DFT results

With HISS, we obtain for a neutral copper monovacancy (V_Cu) in Pt4PdCu4 (space group No. 139) (27 atoms per supercell) a density of states within about 0.4 eV of the Fermi level of 0.424 states/eV per atom. Calculations on Ag substituting for Cu (site 1 of 2) in Cu3AsS3Se (space group Cm) (1 in 12) with r²SCAN+D3(BJ)-ATM yield a density of states within about 0.4 eV of the Fermi level of 0.199 states/eV per atom. With MS0, we obtain for TaNbWSi6 (space group No. 42) a density of states within about 0.4 eV of the Fermi level of 0.250 states/eV per atom. Calculations on a neutral silver monovacancy (V_Ag) (next to 12 Ag) in RhAg7 (space group No. 225) (32 atoms per supercell) with r²SCAN yield a density of states within about 0.4 eV of the Fermi level of 0.427 states/eV per atom. With HSE06, we obtain for Al substituting for Ru in RuO2 (space group Pa-3) (1 in 8) a density of states within about 0.4 eV of the Fermi level of 0.265 states/eV per atom. With PBEsol, we obtain for a neutral Ga-on-Al antisite (next to 3 P and 1 Sb) in Ga3Al2P2Sb3 (space group R3m) (30-atom cell) a density of states within about 0.4 eV of the Fermi level of 0.051 states/eV per atom. Calculations on substitutional germanium on the silicon site (Ge_Si) (4-fold site) in La2Pt4InSi3 (space group No. 21) (1/9 substitution) with r²SCAN+SOC yield a density of states within about 0.4 eV of the Fermi level of 0.472 states/eV per atom. With PBEsol, we obtain for VO (space group P4/nmm) a density of states within about 0.4 eV of the Fermi level of 0.806 states/eV per atom. Calculations on substitutional nitrogen on the oxygen site (N_O) in Zr5Pb3O (space group No. 193) (1/4 substitution) with HSE06 yield a density of states within about 0.4 eV of the Fermi level of 0.430 states/eV per atom. Calculations on Ca2Zn3Ga4Si (space group P-4m2) with r²SCAN yield a density of states within about 0.4 eV of the Fermi level of 0.229 states/eV per atom. Calculations on ordered RhGe0.75Si0.25 (space group No. 6) with optB88-vdW yield a density of states within about 0.4 eV of the Fermi level of 0.449 states/eV per atom. With PBEsol, we obtain for Ca2ZrSnPN3 (space group No. 6) a density of states within about 0.4 eV of the Fermi level of 0.068 states/eV per atom and an energy of mixing from Ca2ZrSnN4 and Ca2ZrSnP4 in the P2/m structure of 166.6 meV/atom. Calculations on Ti2NbTa2C5 (space group No. 166) with r²SCAN+SOC yield a density of states within about 0.4 eV of the Fermi level of 0.282 states/eV per atom. With HSE06, we obtain for HfRhSn (space group No. 190) a density of states within about 0.4 eV of the Fermi level of 0.252 states/eV per atom. Calculations on substitutional cadmium on the gallium site (Cd_Ga) in Ba2Mg2Ga (space group No. 2) (1/6 substitution) with optB88-vdW yield a density of states within about 0.4 eV of the Fermi level of 0.705 states/eV per atom. Calculations on orthorhombic dichromium boride with PBEsol yield a density of states within about 0.4 eV of the Fermi level of 0.814 states/eV per atom. With TM, we obtain for substitutional sulfur on the nitrogen site (S_N) (next to 1 Nb, 1 Ta and 4 Ti) in ordered TiTa0.5Nb0.5N2 (space group No. 139) (1/20 substitution) a density of states within about 0.4 eV of the Fermi level of 0.428 states/eV per atom. With PBEsol, we obtain for substitutional silicon on the platinum site (Si_Pt) in Cr3Si-type Ti3Pt (1/8 substitution) a density of states within about 0.4 eV of the Fermi level of 1.171 states/eV per atom. With PBEsol, we obtain for a neutral nitrogen monovacancy (V_N) (next to 6 W) in NbW4CrN6 (space group No. 187) (48 atoms per supercell) (remark: not the ground state; doubtful: the cells may be in different spin or electronic states, so their differences needn't come from the stated change) a density of states within about 0.4 eV of the Fermi level of 0.497 states/eV per atom, a spin polarisation near the Fermi level of 10.12 %, a net spin moment of the cell of 2.983 μB and a largest spin moment on one atom of 1.671 μB. With r²SCAN+rVV10, we obtain for ordered Mo0.5W0.5GeSi (space group No. 38) a density of states within about 0.4 eV of the Fermi level of 0.144 states/eV per atom and an energy of mixing from WGeSi and MoGeSi in the Fmm2 structure of -1.789 meV/atom. With BEEF-vdW, we obtain for Zr5S2 (space group No. 15) a density of states within about 0.4 eV of the Fermi level of 0.728 states/eV per atom. With HISS, we obtain for substitutional manganese on the aluminum site (Mn_Al) in aluminum diboride (AlB2) (space group No. 191) (1/24 substitution) a density of states within about 0.4 eV of the Fermi level of 0.103 states/eV per atom, a spin polarisation near the Fermi level of -1.77 %, a net spin moment of the cell of 4.118 μB and a largest spin moment on one atom of 4.086 μB. With HSEsol, we obtain for Ba6Al2Sb4SO17 (space group No. 12) a density of states within about 0.4 eV of the Fermi level of 0.056 states/eV per atom. With r²SCAN+SOC, we obtain for YPdAl5 (space group P4/mmm) a density of states within about 0.4 eV of the Fermi level of 0.283 states/eV per atom.